gaseous AsH(iPr), name: hydrido(isopropyl)arsenic / binary-encounter-Bethe (BEB) theory on Hartree-Fock orbitals with an ωB97M-V threshold (remark: not checked against measurements) / total ionisation cross section σ_ion for 10 eV electrons 0.292 Å² / total ionisation cross section σ_ion for 12 eV electrons 0.931 Å² / total ionisation cross section σ_ion for 15 eV electrons 2.30 Å² / total ionisation cross section σ_ion for 20 eV electrons 5.13 Å² / total ionisation cross section σ_ion for 30 eV electrons 9.11 Å² / total ionisation cross section σ_ion for 50 eV electrons 12.1 Å²
gaseous InHBr, name: bromohydridoindium / binary-encounter-Bethe (BEB) theory on Hartree-Fock orbitals with an ωB97M-V threshold (remark: not checked against measurements) / total ionisation cross section σ_ion for 10 eV electrons 0.260 Å² / total ionisation cross section σ_ion for 12 eV electrons 0.885 Å² / total ionisation cross section σ_ion for 15 eV electrons 2.43 Å² / total ionisation cross section σ_ion for 20 eV electrons 4.63 Å² / total ionisation cross section σ_ion for 30 eV electrons 6.96 Å² / total ionisation cross section σ_ion for 50 eV electrons 8.63 Å²
gaseous VH2, name: vanadium dihydride / binary-encounter-Bethe (BEB) theory on Hartree-Fock orbitals with an ωB97M-V threshold (remark: not checked against measurements; its ionization threshold is unsure; Hartree-Fock's electronic state may differ from DFT's) / total ionisation cross section σ_ion for 10 eV electrons 0.487 Å² / total ionisation cross section σ_ion for 12 eV electrons 1.19 Å² / total ionisation cross section σ_ion for 15 eV electrons 2.32 Å² / total ionisation cross section σ_ion for 20 eV electrons 3.70 Å² / total ionisation cross section σ_ion for 30 eV electrons 5.07 Å² / total ionisation cross section σ_ion for 50 eV electrons 5.72 Å²
gaseous SnCl2(SMe2), name: dichloro(dimethyl sulfide)tin / binary-encounter-Bethe (BEB) theory on Hartree-Fock orbitals with an ωB97M-V threshold (remark: not checked against measurements) / total ionisation cross section σ_ion for 10 eV electrons 0.285 Å² / total ionisation cross section σ_ion for 12 eV electrons 0.999 Å² / total ionisation cross section σ_ion for 15 eV electrons 3.53 Å² / total ionisation cross section σ_ion for 20 eV electrons 8.10 Å² / total ionisation cross section σ_ion for 30 eV electrons 14.2 Å² / total ionisation cross section σ_ion for 50 eV electrons 18.8 Å²
gaseous GePhCl3, name: trichloro(phenyl)germane / binary-encounter-Bethe (BEB) theory on Hartree-Fock orbitals with an ωB97M-V threshold (remark: not checked against measurements) / total ionisation cross section σ_ion for 10 eV electrons 0.0476 Å² / total ionisation cross section σ_ion for 12 eV electrons 0.656 Å² / total ionisation cross section σ_ion for 15 eV electrons 2.78 Å² / total ionisation cross section σ_ion for 20 eV electrons 7.99 Å² / total ionisation cross section σ_ion for 30 eV electrons 15.6 Å² / total ionisation cross section σ_ion for 50 eV electrons 21.9 Å²
gaseous SnH3, name: tin trihydride / binary-encounter-Bethe (BEB) theory on Hartree-Fock orbitals with an ωB97M-V threshold (remark: not checked against measurements) / total ionisation cross section σ_ion for 10 eV electrons 0.311 Å² / total ionisation cross section σ_ion for 12 eV electrons 0.653 Å² / total ionisation cross section σ_ion for 15 eV electrons 1.75 Å² / total ionisation cross section σ_ion for 20 eV electrons 3.26 Å² / total ionisation cross section σ_ion for 30 eV electrons 4.98 Å² / total ionisation cross section σ_ion for 50 eV electrons 5.75 Å²
gaseous MoFCl2, name: dichlorofluoromolybdenum / binary-encounter-Bethe (BEB) theory on Hartree-Fock orbitals with an ωB97M-V threshold (remark: not checked against measurements; Hartree-Fock's electronic state may differ from DFT's) / total ionisation cross section σ_ion for 10 eV electrons 0.0319 Å² / total ionisation cross section σ_ion for 12 eV electrons 0.163 Å² / total ionisation cross section σ_ion for 15 eV electrons 1.02 Å² / total ionisation cross section σ_ion for 20 eV electrons 3.47 Å² / total ionisation cross section σ_ion for 30 eV electrons 6.96 Å² / total ionisation cross section σ_ion for 50 eV electrons 9.94 Å²
gaseous ZnMe(nPr), name: methyl(propyl)zinc / binary-encounter-Bethe (BEB) theory on Hartree-Fock orbitals with an ωB97M-V threshold (remark: not checked against measurements) / total ionisation cross section σ_ion for 10 eV electrons 0.180 Å² / total ionisation cross section σ_ion for 12 eV electrons 0.590 Å² / total ionisation cross section σ_ion for 15 eV electrons 1.93 Å² / total ionisation cross section σ_ion for 20 eV electrons 5.05 Å² / total ionisation cross section σ_ion for 30 eV electrons 9.55 Å² / total ionisation cross section σ_ion for 50 eV electrons 13.3 Å²
gaseous RuMeCl2, name: dichloro(methyl)ruthenium / binary-encounter-Bethe (BEB) theory on Hartree-Fock orbitals with an ωB97M-V threshold (remark: not checked against measurements; Hartree-Fock's electronic state may differ from DFT's) / total ionisation cross section σ_ion for 10 eV electrons 0.117 Å² / total ionisation cross section σ_ion for 12 eV electrons 0.569 Å² / total ionisation cross section σ_ion for 15 eV electrons 2.20 Å² / total ionisation cross section σ_ion for 20 eV electrons 5.40 Å² / total ionisation cross section σ_ion for 30 eV electrons 9.74 Å² / total ionisation cross section σ_ion for 50 eV electrons 13.3 Å²
gaseous IrCl(CO)2, name: dicarbonylchloroiridium / binary-encounter-Bethe (BEB) theory on Hartree-Fock orbitals with an ωB97M-V threshold (remark: not checked against measurements; Hartree-Fock's electronic state may differ from DFT's) / total ionisation cross section σ_ion for 10 eV electrons 0.0577 Å² / total ionisation cross section σ_ion for 12 eV electrons 0.406 Å² / total ionisation cross section σ_ion for 15 eV electrons 1.69 Å² / total ionisation cross section σ_ion for 20 eV electrons 4.10 Å² / total ionisation cross section σ_ion for 30 eV electrons 8.18 Å² / total ionisation cross section σ_ion for 50 eV electrons 11.9 Å²
gaseous SiH(vinyl), name: hydrido(vinyl)silicon / binary-encounter-Bethe (BEB) theory on Hartree-Fock orbitals with an ωB97M-V threshold (remark: not checked against measurements) / total ionisation cross section σ_ion for 10 eV electrons 0.398 Å² / total ionisation cross section σ_ion for 12 eV electrons 1.12 Å² / total ionisation cross section σ_ion for 15 eV electrons 2.46 Å² / total ionisation cross section σ_ion for 20 eV electrons 4.49 Å² / total ionisation cross section σ_ion for 30 eV electrons 7.18 Å² / total ionisation cross section σ_ion for 50 eV electrons 8.96 Å²
gaseous Rh(OMe)3, name: trimethoxorhodium / binary-encounter-Bethe (BEB) theory on Hartree-Fock orbitals with an ωB97M-V threshold (remark: not checked against measurements; Hartree-Fock's electronic state may differ from DFT's) / total ionisation cross section σ_ion for 10 eV electrons 0.160 Å² / total ionisation cross section σ_ion for 12 eV electrons 0.464 Å² / total ionisation cross section σ_ion for 15 eV electrons 1.66 Å² / total ionisation cross section σ_ion for 20 eV electrons 4.71 Å² / total ionisation cross section σ_ion for 30 eV electrons 10.2 Å² / total ionisation cross section σ_ion for 50 eV electrons 15.3 Å²
gaseous C6F5, name: pentafluorophenyl radical / binary-encounter-Bethe (BEB) theory on Hartree-Fock orbitals with an ωB97M-V threshold (remark: not checked against measurements; its ionization threshold is unsure) / total ionisation cross section σ_ion for 10 eV electrons 0.000655 Å² / total ionisation cross section σ_ion for 12 eV electrons 0.332 Å² / total ionisation cross section σ_ion for 15 eV electrons 0.931 Å² / total ionisation cross section σ_ion for 20 eV electrons 2.22 Å² / total ionisation cross section σ_ion for 30 eV electrons 5.84 Å² / total ionisation cross section σ_ion for 50 eV electrons 10.3 Å²
gaseous CoF(CO)3, name: tricarbonylfluorocobalt / binary-encounter-Bethe (BEB) theory on Hartree-Fock orbitals with an ωB97M-V threshold (remark: not checked against measurements; Hartree-Fock's electronic state may differ from DFT's; a ground state's spin is unsure) / total ionisation cross section σ_ion for 10 eV electrons 0.0870 Å² / total ionisation cross section σ_ion for 12 eV electrons 0.225 Å² / total ionisation cross section σ_ion for 15 eV electrons 0.474 Å² / total ionisation cross section σ_ion for 20 eV electrons 1.56 Å² / total ionisation cross section σ_ion for 30 eV electrons 4.74 Å² / total ionisation cross section σ_ion for 50 eV electrons 8.30 Å²
gaseous SiCl2(OH2), name: aquadichlorosilicon / binary-encounter-Bethe (BEB) theory on Hartree-Fock orbitals with an ωB97M-V threshold (remark: not checked against measurements) / total ionisation cross section σ_ion for 10 eV electrons 0.171 Å² / total ionisation cross section σ_ion for 12 eV electrons 0.618 Å² / total ionisation cross section σ_ion for 15 eV electrons 2.03 Å² / total ionisation cross section σ_ion for 20 eV electrons 4.71 Å² / total ionisation cross section σ_ion for 30 eV electrons 8.34 Å² / total ionisation cross section σ_ion for 50 eV electrons 11.2 Å²
gaseous FeH(CO), name: carbonylhydridoiron / binary-encounter-Bethe (BEB) theory on Hartree-Fock orbitals with an ωB97M-V threshold (remark: not checked against measurements; Hartree-Fock's electronic state may differ from DFT's) / total ionisation cross section σ_ion for 10 eV electrons 0.116 Å² / total ionisation cross section σ_ion for 12 eV electrons 0.373 Å² / total ionisation cross section σ_ion for 15 eV electrons 1.00 Å² / total ionisation cross section σ_ion for 20 eV electrons 2.18 Å² / total ionisation cross section σ_ion for 30 eV electrons 4.09 Å² / total ionisation cross section σ_ion for 50 eV electrons 5.71 Å²
gaseous SiI(NMe2), name: (dimethylamido)iodosilicon / binary-encounter-Bethe (BEB) theory on Hartree-Fock orbitals with an ωB97M-V threshold (remark: not checked against measurements) / total ionisation cross section σ_ion for 10 eV electrons 0.438 Å² / total ionisation cross section σ_ion for 12 eV electrons 1.86 Å² / total ionisation cross section σ_ion for 15 eV electrons 4.08 Å² / total ionisation cross section σ_ion for 20 eV electrons 7.71 Å² / total ionisation cross section σ_ion for 30 eV electrons 12.5 Å² / total ionisation cross section σ_ion for 50 eV electrons 15.7 Å²
gaseous GaCl(NEt2), name: chloro(diethylamido)gallium / binary-encounter-Bethe (BEB) theory on Hartree-Fock orbitals with an ωB97M-V threshold (remark: not checked against measurements) / total ionisation cross section σ_ion for 10 eV electrons 0.265 Å² / total ionisation cross section σ_ion for 12 eV electrons 0.747 Å² / total ionisation cross section σ_ion for 15 eV electrons 2.45 Å² / total ionisation cross section σ_ion for 20 eV electrons 6.53 Å² / total ionisation cross section σ_ion for 30 eV electrons 12.4 Å² / total ionisation cross section σ_ion for 50 eV electrons 17.4 Å²
gaseous HNsBu2, name: di-sec-butylamine / binary-encounter-Bethe (BEB) theory on Hartree-Fock orbitals with an ωB97M-V threshold (remark: not checked against measurements) / total ionisation cross section σ_ion for 10 eV electrons 0.287 Å² / total ionisation cross section σ_ion for 12 eV electrons 0.612 Å² / total ionisation cross section σ_ion for 15 eV electrons 2.30 Å² / total ionisation cross section σ_ion for 20 eV electrons 7.33 Å² / total ionisation cross section σ_ion for 30 eV electrons 15.1 Å² / total ionisation cross section σ_ion for 50 eV electrons 21.9 Å²
gaseous Pb(OH)3, name: trihydroxolead / binary-encounter-Bethe (BEB) theory on Hartree-Fock orbitals with an ωB97M-V threshold (remark: not checked against measurements; too low, as an outer core shell is left out) / total ionisation cross section σ_ion for 10 eV electrons 0.0221 Å² / total ionisation cross section σ_ion for 12 eV electrons 0.170 Å² / total ionisation cross section σ_ion for 15 eV electrons 0.784 Å² / total ionisation cross section σ_ion for 20 eV electrons 2.45 Å² / total ionisation cross section σ_ion for 30 eV electrons 5.21 Å² / total ionisation cross section σ_ion for 50 eV electrons 7.70 Å²
gaseous GeH3, name: germyl radical / binary-encounter-Bethe (BEB) theory on Hartree-Fock orbitals with an ωB97M-V threshold (remark: not checked against measurements) / total ionisation cross section σ_ion for 10 eV electrons 0.213 Å² / total ionisation cross section σ_ion for 12 eV electrons 0.517 Å² / total ionisation cross section σ_ion for 15 eV electrons 1.31 Å² / total ionisation cross section σ_ion for 20 eV electrons 2.61 Å² / total ionisation cross section σ_ion for 30 eV electrons 4.21 Å² / total ionisation cross section σ_ion for 50 eV electrons 5.05 Å²
gaseous Ti(iPr)Cl3, name: trichloro(isopropyl)titanium / binary-encounter-Bethe (BEB) theory on Hartree-Fock orbitals with an ωB97M-V threshold (remark: not checked against measurements; Hartree-Fock's electronic state may differ from DFT's) / total ionisation cross section σ_ion for 10 eV electrons 0.0381 Å² / total ionisation cross section σ_ion for 12 eV electrons 0.265 Å² / total ionisation cross section σ_ion for 15 eV electrons 1.77 Å² / total ionisation cross section σ_ion for 20 eV electrons 6.45 Å² / total ionisation cross section σ_ion for 30 eV electrons 13.0 Å² / total ionisation cross section σ_ion for 50 eV electrons 18.4 Å²
gaseous RuBr2(CO)4, name: dibromotetracarbonylruthenium / binary-encounter-Bethe (BEB) theory on Hartree-Fock orbitals with an ωB97M-V threshold (remark: not checked against measurements; Hartree-Fock's electronic state may differ from DFT's) / total ionisation cross section σ_ion for 10 eV electrons 0.171 Å² / total ionisation cross section σ_ion for 12 eV electrons 1.40 Å² / total ionisation cross section σ_ion for 15 eV electrons 3.95 Å² / total ionisation cross section σ_ion for 20 eV electrons 7.78 Å² / total ionisation cross section σ_ion for 30 eV electrons 14.4 Å² / total ionisation cross section σ_ion for 50 eV electrons 20.2 Å²
gaseous GaMe2(NHtBu), name: (tert-butylamido)dimethylgallium / binary-encounter-Bethe (BEB) theory on Hartree-Fock orbitals with an ωB97M-V threshold (remark: not checked against measurements) / total ionisation cross section σ_ion for 10 eV electrons 0.304 Å² / total ionisation cross section σ_ion for 12 eV electrons 0.869 Å² / total ionisation cross section σ_ion for 15 eV electrons 2.52 Å² / total ionisation cross section σ_ion for 20 eV electrons 7.38 Å² / total ionisation cross section σ_ion for 30 eV electrons 14.4 Å² / total ionisation cross section σ_ion for 50 eV electrons 20.4 Å²
gaseous TiCpH3, name: (cyclopentadienyl)trihydridotitanium / binary-encounter-Bethe (BEB) theory on Hartree-Fock orbitals with an ωB97M-V threshold (remark: not checked against measurements; Hartree-Fock's electronic state may differ from DFT's) / total ionisation cross section σ_ion for 10 eV electrons 0.0718 Å² / total ionisation cross section σ_ion for 12 eV electrons 0.834 Å² / total ionisation cross section σ_ion for 15 eV electrons 2.57 Å² / total ionisation cross section σ_ion for 20 eV electrons 5.81 Å² / total ionisation cross section σ_ion for 30 eV electrons 10.5 Å² / total ionisation cross section σ_ion for 50 eV electrons 14.3 Å²
gaseous AsCl2(NEt2), name: dichloro(diethylamino)arsine / binary-encounter-Bethe (BEB) theory on Hartree-Fock orbitals with an ωB97M-V threshold (remark: not checked against measurements) / total ionisation cross section σ_ion for 10 eV electrons 0.168 Å² / total ionisation cross section σ_ion for 12 eV electrons 0.667 Å² / total ionisation cross section σ_ion for 15 eV electrons 2.62 Å² / total ionisation cross section σ_ion for 20 eV electrons 7.52 Å² / total ionisation cross section σ_ion for 30 eV electrons 14.7 Å² / total ionisation cross section σ_ion for 50 eV electrons 20.7 Å²
gaseous PH, name: phosphorus monohydride / binary-encounter-Bethe (BEB) theory on Hartree-Fock orbitals with an ωB97M-V threshold (remark: not checked against measurements) / total ionisation cross section σ_ion for 10 eV electrons 0.00731 Å² / total ionisation cross section σ_ion for 12 eV electrons 0.420 Å² / total ionisation cross section σ_ion for 15 eV electrons 1.25 Å² / total ionisation cross section σ_ion for 20 eV electrons 2.36 Å² / total ionisation cross section σ_ion for 30 eV electrons 3.66 Å² / total ionisation cross section σ_ion for 50 eV electrons 4.36 Å²
gaseous BHI2, name: diiodoborane / binary-encounter-Bethe (BEB) theory on Hartree-Fock orbitals with an ωB97M-V threshold (remark: not checked against measurements) / total ionisation cross section σ_ion for 10 eV electrons 0.0934 Å² / total ionisation cross section σ_ion for 12 eV electrons 1.21 Å² / total ionisation cross section σ_ion for 15 eV electrons 3.51 Å² / total ionisation cross section σ_ion for 20 eV electrons 6.74 Å² / total ionisation cross section σ_ion for 30 eV electrons 10.4 Å² / total ionisation cross section σ_ion for 50 eV electrons 12.4 Å²
gaseous P(SiH3)3, name: tris(silyl)phosphine / binary-encounter-Bethe (BEB) theory on Hartree-Fock orbitals with an ωB97M-V threshold (remark: not checked against measurements) / total ionisation cross section σ_ion for 10 eV electrons 0.132 Å² / total ionisation cross section σ_ion for 12 eV electrons 0.805 Å² / total ionisation cross section σ_ion for 15 eV electrons 2.99 Å² / total ionisation cross section σ_ion for 20 eV electrons 7.26 Å² / total ionisation cross section σ_ion for 30 eV electrons 12.9 Å² / total ionisation cross section σ_ion for 50 eV electrons 16.3 Å²
gaseous SiHMe, name: hydrido(methyl)silicon / binary-encounter-Bethe (BEB) theory on Hartree-Fock orbitals with an ωB97M-V threshold (remark: not checked against measurements) / total ionisation cross section σ_ion for 10 eV electrons 0.374 Å² / total ionisation cross section σ_ion for 12 eV electrons 0.928 Å² / total ionisation cross section σ_ion for 15 eV electrons 1.90 Å² / total ionisation cross section σ_ion for 20 eV electrons 3.66 Å² / total ionisation cross section σ_ion for 30 eV electrons 5.88 Å² / total ionisation cross section σ_ion for 50 eV electrons 7.26 Å²
gaseous pyrrolidine / binary-encounter-Bethe (BEB) theory on Hartree-Fock orbitals with an ωB97M-V threshold (remark: not checked against measurements) / total ionisation cross section σ_ion for 10 eV electrons 0.147 Å² / total ionisation cross section σ_ion for 12 eV electrons 0.430 Å² / total ionisation cross section σ_ion for 15 eV electrons 1.45 Å² / total ionisation cross section σ_ion for 20 eV electrons 3.96 Å² / total ionisation cross section σ_ion for 30 eV electrons 8.00 Å² / total ionisation cross section σ_ion for 50 eV electrons 11.5 Å²
gaseous BCl(OH), name: chloro(hydroxo)boron / binary-encounter-Bethe (BEB) theory on Hartree-Fock orbitals with an ωB97M-V threshold (remark: not checked against measurements) / total ionisation cross section σ_ion for 10 eV electrons 0.144 Å² / total ionisation cross section σ_ion for 12 eV electrons 0.341 Å² / total ionisation cross section σ_ion for 15 eV electrons 0.897 Å² / total ionisation cross section σ_ion for 20 eV electrons 2.25 Å² / total ionisation cross section σ_ion for 30 eV electrons 4.33 Å² / total ionisation cross section σ_ion for 50 eV electrons 6.11 Å²